Simulation summary

r²SCAN gives Ru2Ir2Co5Pt (C2/m) (remark: doubtful: it includes the strain energy of another functional's geometry) an E_f of 0.11 eV/atom. HSE06 predicts that Fe₃Ir (Pmmn) (remark: doubtful: it includes the strain energy of another functional's geometry) has an E_f of 0.33 eV/atom. LDA gives CdSn₇O₈ (Pmm2) an E_f of -1.46 eV/atom. HSE06 gives HfTa3Pt4Si4 (Pm) an E_f of -0.95 eV/atom.